{"formula": "β-silicon nitride", "case": "boron dopant on a silicon site, charge-state-specific ground-state geometry", "xc": "HSE06", "remark": "the supercell may bias an open shell's anisotropy; it may have changed its form; not checked against measurements", "E_form(ε_biax = +2%) − E_form(ε_biax = 0), (001) plane, q = 0 [meV]": -1}
{"formula": "O vacancy in the vicinity of the a-SiO2/a-Y2O3 interface", "case": "0.7 Å into the amorphous Y2O3 from interface 1, total charge +1, reaction: H in the O vacancy → the vacancy + H on a nearby anion", "xc": "HISS", "remark": "one path at one site in one model; the products have a lower arrangement; not checked against measurements", "reverse activation energy [eV]": 0.90, "energy difference between final and initial states, E_f − Ei [eV]": 2.05}
{"formula": "reaction Ir(EtCp)* → Ir(cyclo[C(CHCH3)CHCHCHCH])* + H* on Si-terminated IrSi(011) (axes b < a < c)", "xc": "harmonic transition-state theory on RPBE//rev-vdW-DF2", "remark": "the barrier may be too low, as DFT didn't follow the whole path", "log10 of the forward rate constant in s⁻¹ at 200 °C": 2.1, "log10 of the forward rate constant in s⁻¹ at 300 °C": 4.0, "log10 of the forward rate constant in s⁻¹ at 400 °C": 5.3, "300 °C reverse rate constant per site at unit coverages, log10(k/s⁻¹)": 5.6}
{"formula": "alpha-alumina", "case": "hydrogen–chlorine defect pair (H_i–Cl_O), charge-state-specific ground-state geometry", "xc": "HSE06", "remark": "not checked against measurements", "trap level Et − Ev (2+/0) [eV]": 5.21, "d(ET − EV)/dp, +2/0 level [meV/GPa]": -1, "d(EC − ET)/dp, +2/0 level [meV/GPa]": 52}
{"formula": "4H-silicon carbide", "sg": "P63mc", "case": "oxygen–oxygen defect pair (O_i–O_C), 4H polytype, charge +1, spin 1/2, on the hexagonal site of C, about Cs symmetry, nucleus: O with 3 Si at 1.75 to 1.80 Å, part of the defect, 2.75 Å from the atom with the most spin", "xc": "DD-PBE0 on HSE06 geometries", "remark": "this charge is never the stable one", "¹⁷O isotropic hyperfine coupling constant [MHz]": -114, "¹⁷O anisotropic HFCC A_aniso (A∥ = A_iso + 2A_aniso) [MHz]": -6.53, "electric quadrupole interaction constant eQV_zz/h of O-17 [MHz]": 6.83, "atomic spin population (Voronoi partitioning) [electrons]": 0.085}
{"formula": "the reaction Mo(CH2CHCHCH2)2* → Mo(CH2CHCHCH2)* + CH2CHCHCH2* on Mo(110)", "xc": "harmonic transition-state theory on rev-vdW-DF2", "remark": "this method missed its lab check on barriers; the barrier may be too low, as DFT didn't follow the whole path; the barrier may be far too high, as the path may not begin at the reactant's lowest pose", "log10 of the forward rate constant in s⁻¹ at 200 °C": 1.0, "log10 of the forward rate constant in s⁻¹ at 300 °C": 3.1, "log10 of the forward rate constant in s⁻¹ at 400 °C": 4.6, "300 °C reverse rate constant per site at unit coverages, log10(k/s⁻¹)": 2.1}
{"formula": "Lu + Hf system (two neutral atoms in free space)", "case": "vs. Ecm, classical scattering on the repulsive part of V(r), lowest state found", "xc": "scalar-relativistic r2SCAN", "remark": "not checked against measurements", "momentum transfer cross-section σmt at a collision energy of 100 eV [Å²]": 5.03, "momentum transfer cross-section σmt at a collision energy of 300 eV [Å²]": 3.37, "momentum transfer cross-section σmt at a collision energy of 1000 eV [Å²]": 2.05, "momentum transfer cross-section σmt at a collision energy of 3000 eV [Å²]": 1.23}
{"formula": "Ti in place of one Sc atom 2.6 Å below the Sc-terminated ScSi(010) surface", "case": "axes c < a < b", "xc": "RPBE on rescaled rev-vdW-DF2 geometries", "remark": "the same calculation in rev-vdW-DF2 missed its lab check on pure metals", "substitutional energy of Ti at the Sc site (μ_Ti and μ_Sc from the pure solids) [eV]": 0.43, "ΔE_seg (this site minus the equivalent site at 4.8 Å depth) [eV]": 0.01}
{"formula": "hydroxylated α-cristobalite SiO2(101) (single silanols, 4.9 OH/nm²)", "case": "O atom (in C2H6InO3; bonded to C and O) of the adsorbed product of the step O-InMe2* + O3 → O-InMe(CH2-OOOH)* (earlier: InMe3 binds at O-H and loses Me as CH4), adsorption density 0.61 nm⁻²", "xc": "HSE06 ΔSCF on r2SCAN+rVV10 geometries", "remark": "not checked against measurements; the product may have lower forms", "O 1s BE shift (reference: O attached to O in O3 vapor) [eV]": -2.46}
{"formula": "aqueous conversion of [NiCl2(OH)(H2O)3]⁻ (octahedral, triplet) to [NiCl2(OH)(H2O)]⁻ (tetrahedral, triplet)", "case": "mass-balanced with liquid-phase water", "xc": "LC-ωPBE-D3(BJ)/SMD//B3LYP-D4 with no outer waters", "remark": "not checked against measurements", "standard Gibbs free energy change at 25 °C [kJ/mol]": -11.4}
{"formula": "the reaction Al(CH3CH(CH2)CH3)I* → AlI* + CH3CH(CH2)CH3* on Al-terminated γ-TiAl(110)", "xc": "RPBE//rev-vdW-DF2", "remark": "this method puts whole depositions too far uphill", "ΔE of reaction with adsorbates at infinite separation [eV]": 0.19}
{"formula": "bare ruthenium(0001) versus amorphous SiO2, OH coverage 4.1 nm⁻²", "case": "initial uptake of tetrakis(dimethylamido)titanium after the inhibitor aniline (100 Pa; a layer with a one-molecule gap in each cell wherever it stays), gas-phase precursor at a pressure of 10 Pa", "xc": "transition-state theory on optB88-vdW//r2SCAN+rVV10 (no better than guessing on published processes)", "remark": "r2SCAN+rVV10 missed its lab check on sticking probabilities; first steps on ideal surfaces, not a film's selectivity; one patch of a glass that a learned potential made; the slab has a lower form; this approach missed its lab check on selectivity; uptake on Ru(0001) may be too high; uptake on SiO2 may be too high", "decadic logarithm of the uptake rate ratio r(Ru(0001))/r(SiO2) at 150 °C": 0.0, "decadic logarithm of the uptake rate ratio r(Ru(0001))/r(SiO2) at 250 °C": 0.0, "decadic logarithm of the uptake rate ratio r(Ru(0001))/r(SiO2) at 350 °C": 0.0}
{"formula": "model native oxide of Cu: Cu2O(100), bridging OH coverage 5.6 per nm²", "case": "reaction C4H9S* + H2 → BuSH + H* at a full inhibitor layer of butanethiol (bound by BuSH + OH* → C4H9S* + H2O; 5.6 per nm²), 1.43 nm² surface unit cell", "xc": "r2SCAN+rVV10", "zero-point vibrational energy (ZPVE) correction to the transition-state energy vs separated reactants [eV]": 0.03}
{"formula": "single iridium adatom on iridium (111) with indium on a quarter of the top-layer lattice sites", "xc": "r2SCAN+rVV10", "remark": "the added element's arrangement is assumed", "energy change upon incorporation by exchange with a surface atom [eV]": -2.070}
{"formula": "one Ar atom on free-standing graphene with a divacancy whose 4 rim atoms are replaced by O", "xc": "rev-vdW-DF2 on r2SCAN+rVV10 geometries", "remark": "r2SCAN+rVV10 missed its lab check on the few such cases measured", "adsorption energy at the physisorption minimum (negative for binding) [eV]": -0.111}
{"formula": "pristine AlN(10-10)", "case": "surface Al atom (bonded to 3 N, and to S of the adsorbate; 0.1 Å below the adsorbate-free surface's top heavy atom) beside intact adsorbed EtSH, adsorption density 1.08 nm⁻²", "xc": "PBEsol ΔSCF on r2SCAN+rVV10 geometries", "remark": "its lab check passed, but had no case like this; at best metastable, as a reacted form is lower", "Al 2p3/2 BE shift from the substrate signal [eV]": 0.38}
{"formula": "gas-phase dissociation HfBr(NMe2) → HfBr + NMe2", "xc": "B2GP-PLYP-D3(BJ)//ωB97X-D3(BJ)", "remark": "not checked against measurements; the spin-orbit correction may lower a closed shell slightly too much; spin-contaminated", "dissociation energy at 0 K [eV]": 4.27}
{"formula": "diamond-cubic germanium", "case": "sodium in an interstitial position, 1×10²⁰ cm⁻³ of defects in the +1 charge state, neglecting phonon-carrier scattering", "xc": "PBEsol (partly with r2SCAN force constants) + T-matrix and Boltzmann transport", "remark": "the same calculation in r2SCAN missed its lab check on dopants that give free carriers; the host's gap nearly or wholly closes in this functional", "phonon thermal conductivity kph at 300 K for a Casimir length of 20 nm [W/m·K]": 5.73, "phonon thermal conductivity kph at 300 K for a Casimir length of 100 nm [W/m·K]": 11.5, "phonon thermal conductivity kph at 300 K for a Casimir length of 1000 nm [W/m·K]": 21.9}
{"formula": "pristine RuAl(110)", "case": "surface Al atom (bonded to 6 Ru and 3 Al, and to Ti of the adsorbate; 0.2 Å below the adsorbate-free surface's top heavy atom; one of 2 alike) beside intact adsorbed TiI4, adsorption density 1.00 nm⁻²", "xc": "RPBE ΔSCF on r2SCAN+rVV10 geometries", "remark": "its lab check passed, but had no case like this; partly dissociated, with a bond stretched by over 18%; its calibration, in a metal, may not carry over; at best metastable, as a reacted form is lower", "aluminum 2p3/2 electron binding energy below the Fermi level after calibration against a single experimental peak [eV]": 71.64}
{"formula": "W (110), bare", "case": "reaction C6H13S* + H2O → HexSH + OH* at a full inhibitor layer of hexanethiol (bound by HexSH → C6H13S* + ½ H2; 6.1 per nm²), 1.48 nm² surface unit cell", "xc": "optB88-vdW//r2SCAN+rVV10", "remark": "r2SCAN+rVV10 missed its lab check on layers' densities and losses; the reference surface relaxed to a lower form", "ΔE, separated reactants → adsorbed products [eV]": 0.41, "reaction energy from the separated reactants to the separated products [eV]": 2.35, "product desorption energy [eV]": 1.94}
{"formula": "CH3CH2OH* → CH3CH2O* + H* on Cu(111)", "xc": "RPBE//rev-vdW-DF2", "apparent activation energy relative to the gas-phase reactant [eV]": 1.47}
{"formula": "low-density non-crystalline InGaZnO4 (mass density 4.75 g/cm³)", "case": "In atom (with a share of the trapped electrons; neighbours O at 2.14, 2.17, 2.19 and 2.54 Å; nearest metal Ga at 2.62 Å; 1.91 Å from the defect) at an O vacancy (charge 0; the missing O was bonded to 2 In and 1 Ga; nearest metals Ga at 1.9 Å, In at 1.9 Å, In at 2.4 Å, Zn at 3.3 Å and Zn at 3.4 Å)", "xc": "HSE06 ΔSCF on r2SCAN geometries", "remark": "not checked against measurements; a learned potential made the glass; the structure isn't a minimum in HSE06", "In 3d BE shift vs. mean In BE of the defect-free film [eV]": 0.12}
{"formula": "vacancy-compensated antipolar Pbca-ZrO2 (3.12 cation% La, 3.12 cation% Gd, 1.56% of O sites vacant)", "case": "zero pressure, one Zr30LaGdO63 SQS", "xc": "r2SCAN+rVV10", "remark": "not checked against measurements; 4f levels left out", "theoretical energy gap (counting any defect levels) [eV]": 4.0}
{"formula": "Cl⁺ fragment ion production via e⁻ + GaClI → GaI + Cl⁺ + 2e⁻ in the gas phase", "xc": "B2GP-PLYP-D3(BJ)//ωB97X-D3(BJ)", "remark": "not checked against measurements", "0 K thermochemical limit for the reaction [eV]": 15.06}
{"formula": "gas-phase reaction TiCl3(OSiMe3) → TiCl3 + OSiMe3", "xc": "a collision-limit estimate on ωB97M(2)//PBE0-D3(BJ)", "remark": "not checked against measurements", "upper bound on log10(k∞/s⁻¹) at 200 °C": -34.3, "upper bound on log10(k∞/s⁻¹) at 300 °C": -25.1, "upper bound on log10(k∞/s⁻¹) at 400 °C": -18.6}
{"formula": "amorphous Ga2O3", "case": "Ga atom (bonded to 4 O; 3.69 Å from the defect) at interstitial H (charge +1; as a hydroxyl; nearest metals Ga at 2.4 Å, Ga at 2.5 Å, Ga at 2.5 Å, Ga at 2.7 Å and Ga at 2.8 Å)", "xc": "LAK on r2SCAN geometries", "remark": "such values missed their lab check; a learned potential made the glass; the sign means little, as η is near 1", "⁷¹Ga quadrupolar coupling constant C_Q [MHz]": -9.2}
{"formula": "Ge(001)-2x1:H", "case": "neutral Si atom on Ge's site, surface cell area 1.28 nm²", "xc": "RPBE//r2SCAN+rVV10", "remark": "r2SCAN+rVV10 missed its lab check", "segregation energy from the ninth to the top atomic layer, negative if favourable [eV]": -0.13, "energy change on moving the atom from the ninth to the second layer [eV]": -0.01, "segregation energy from layer 9 to layer 3 (between dimer rows), negative if favorable [eV]": 0.04, "segregation energy from layer 9 to layer 3 (beneath a dimer row), negative if favorable [eV]": -0.04, "segregation energy to the 4th atomic layer from the 9th, between the dimer rows (negative = energetically favored) [eV]": 0.04, "energy change on moving the atom from the ninth to the fourth layer, beneath a dimer row [eV]": -0.05}
{"formula": "solid Hf(C11H19O4)2(NEt2)2 (C11H19O4 has SMILES CC(C)(C)OC(=O)C=C([O-])OC(C)(C)C)", "case": "molecular solid, space group P-1, 4 f.u. per primitive cell, ordered approximation to the disordered crystal", "xc": "rev-vdW-DF2", "density ρ [g/cc]": 1.389}
{"formula": "H + Cr system (two neutral atoms in free space)", "case": "collision: head-on, energy: CM frame, electronic state: lowest found", "xc": "scalar-relativistic PBE0", "remark": "not checked against measurements", "closest-approach distance at 1 eV [Å]": 1.122, "closest-approach distance at 3 eV [Å]": 1.028, "closest-approach distance at 10 eV [Å]": 0.847, "closest-approach distance at 30 eV [Å]": 0.639, "closest-approach distance at 100 eV [Å]": 0.4343, "closest-approach distance at 300 eV [Å]": 0.2819}
{"formula": "Al2O3/GaN(0001) stack", "case": "O atom (bonded to 3 Al at 1.73 to 1.89 Å; 2.2 Å from the defect's centre; 3.0 Å into the amorphous Al2O3 from the interface at the Ga face (0001) of GaN) at an O vacancy (charge 0; 3.6 Å into the amorphous Al2O3 from the interface at the Ga face (0001) of GaN) in a stack", "xc": "PBEsol ΔSCF on HSE06 geometries", "remark": "atoms' shifts narrowly missed their lab check; one small model of the interface; the glass has partly ordered", "ΔBE (O 1s, same atom, with defect minus without) [eV]": 0.14, "initial-state component of the O 1s CLS vs. the same atom in the defect-free cell [eV]": 0.33, "screening part of the defect-induced O 1s core-level shift (same atom, with vs. without the defect) [eV]": -0.19}
{"formula": "one Ru atom on free-standing monolayer 1H-MoSe2 with a vacancy of one Mo and all its six Se neighbours", "xc": "rev-vdW-DF2 on r2SCAN+rVV10 geometries", "remark": "not checked against measurements; the empty opening is metastable; a trap on the path costs more to leave; leaving the opening costs more", "Eb for penetration through the sheet, from the landing site [eV]": 0.70}
{"formula": "amorphous mixed oxide of indium, gallium and zinc in the atomic proportions 3:1:2", "case": "O atom (bonded to 2 In and 1 Zn; 3.97 Å from the defect) at interstitial H (charge +1; as a hydroxyl; nearest metals Zn at 2.5 Å, In at 2.7 Å, Ga at 2.8 Å, Ga at 3.0 Å and In at 3.1 Å)", "xc": "r2SCAN", "remark": "not checked against measurements; a learned potential made the glass; the structure isn't a minimum in HSE06; without the cell's charged background, about 0.2 eV higher per unit of positive charge; with the core hole its sign may differ", "O 1s XPS binding energy shift (initial-state approximation) referenced to the mean of all O sites in the defect-free film [eV]": 0.26, "initial-state chemical shift of the O 1s XPS binding energy from the same atom's defect-free value [eV]": 0.15}